First-principles data

Crystal & Symmetry & Theory & Result \\
\hline
Ca$_{2}$Sc$_{3}$Bi$_{4}$ & P2$_{1}$/c & r2SCAN+rVV10 & partial DOS of Ca 3d states at E$_{F}$ per eV and Ca atom 0.22; partial DOS of Sc 3d states at E$_{F}$ per eV and Sc atom 0.91; partial DOS of Bi 6s states at E$_{F}$ per eV and Bi atom 0.005; partial DOS of Bi 6p states at E$_{F}$ per eV and Bi atom 0.051 \\
C$_{14}$H$_{24}$Ag$_{2}$F$_{4}$O$_{4}$S$_{4}$ & P$\bar{1}$ & r2SCAN+rVV10 & in-plane conduction-band effective mass 7.0 m₀; density of states effective mass for electrons 7.3 m₀; N$_{c}$ at 300 K 4.9e+20 cm⁻³; energy distance from the lowest conduction band to the next 0.29 eV; hole effective mass 4.2 m₀; in-plane hole effective mass 6.0 m₀ \\